formula & symmetry & system & functional & result \\
\hline
N5Nb2Ti3 & R-3m & -0.8% biaxial strain parallel to (10-10) & PET-OMAD-S (machine-learned potential) & volume 9.7 Å³/atom \\
Cd4SeTe3 & Cm & +2.4% biaxial strain in the (100) plane, other dimensions held & r2SCAN & hole mass (harmonic mean over directions) 0.215 m_e; energy relative to the unstrained cell 10.16 meV/atom; mean in-plane stress, positive in tension 2.108 GPa \\